First-principles data

[RPBE//rev-vdW-DF2] CH₃O adsorbed on Hf/N-terminated HfN(100), 1.03 nm² surface supercell (remark: not checked against measurements; the surface itself rearranges; the program warned about an electronic state; may be far too high, as forms that rebuild the surface were set aside): mean formation energy per adsorbate (12.7 per nm², against CH4(g), H2O(g) and H2(g)) = 1.16 eV
[r2SCAN] WSi₂ [No. 139], Pt diffusion via vacancies, on the Si sublattice, in a pair with one Si vacancy (remark: this method missed its lab check; may not be converged with the cell's size): activation energy of diffusion at a fixed vacancy concentration = 0.75 eV